[r²SCAN+rVV10] LaBS3 (Pna21), (100) slab: surface energy = 0.5 J/m²
[r²SCAN+rVV10] CsZn2As2 (I4/mmm), (001) surface: surface energy = 0.4 J/m²
[r²SCAN] Y-Pd-In compound YPd2In (Fm-3m), (110) slab: surface energy = 1.1 J/m²
[r²SCAN] Pt-Cu-Ga compound Pt2CuGa (P4/mmm), (212) slab: surface energy = 1.6 J/m²
[r²SCAN+rVV10] barium indium telluride BaIn2Te4 (Cccm), (021) slab (remark: may be polar): surface energy = 0.5 J/m²
[r²SCAN] hafnium niobium boride Hf3Nb2B6 (Cmmm), (111) slab: surface energy = 3.0 J/m²
[r²SCAN] Ruddlesden-Popper Sr2HfO4 (I4/mmm), (101) surface: surface energy = 1.1 J/m²
[rev-vdW-DF2] mercuric fluoride (P-3m1), (10-13) slab (remark: perhaps lowered by a distortion): surface energy = 0.1 J/m²
[r²SCAN+rVV10] magnesium nickel antimonide MgNi2Sb (Fm-3m), (331) slab, NM calculation: surface energy = 1.2 J/m²
[r²SCAN] scandium tantalum nitride ScTaN2 (P63/mmc), (0001) slab: surface energy = 3.2 J/m²
[r²SCAN+rVV10] zirconium thallium carbide MAX phase, (10-11) slab: surface energy = 2.1 J/m²
[r²SCAN] Ba-Rh compound BaRh (P63/mmc), (10-10) slab: surface energy = 0.6 J/m²
[GGA-PBE] Pd-Cd compound PdCd (P4/mmm), (101) slab: surface energy = 0.9 J/m²
[r²SCAN+rVV10] thallium scandium selenide TlScSe2 (P-3m1), (0001) slab, alternative termination (remark: may be polar): surface energy = 0.7 J/m²
[r²SCAN+rVV10] half-Heusler LiMgP, (111) slab (remark: may be polar): surface energy = 0.9 J/m²
[r²SCAN+rVV10] La4AlTe3 (Pm-3m), (100) surface: surface energy = 0.7 J/m²
[r²SCAN+rVV10] LaPtPb (P-62m), (10-10) surface: surface energy = 1.2 J/m²
[GGA-PBE] B2 RhBe, (110) slab: surface energy = 2.3 J/m²
[GGA-PBE] AlB2-type zirconium diboride, (20-21) slab: surface energy = 3.4 J/m²
[r²SCAN] LaPtP (P63/mmc), (10-13) surface: surface energy = 1.2 J/m²
[r²SCAN] sodium iridium arsenide NaIr2As2 (I4/mmm), (001) slab: surface energy = 0.2 J/m²
[GGA-PBE] NiAs-type NbS (P63/mmc), (10-12) surface: surface energy = 0.9 J/m²
[r²SCAN+rVV10] bismuth sulfochloride (P21/m), (10-4) slab: surface energy = 0.3 J/m²
[GGA-PBE] C15 LaOs2 (Fd-3m), (111) slab, alternative termination: surface energy = 1.5 J/m²